compound; case; theory; net spin on the atom (in its Voronoi cell) [electrons]; net d spin on the atom (in its PAW sphere) [electrons]
m-HfO2; Lu replacing Hf adjacent to W replacing Hf (Lu_Hf–W_Hf), charge 0, spin 1/2, about C1 symmetry, nucleus: Hf with 7 O at 2.04 to 2.32 Å, 3.41 Å from the atom with the most spin; HSE06; 0.007; 0.007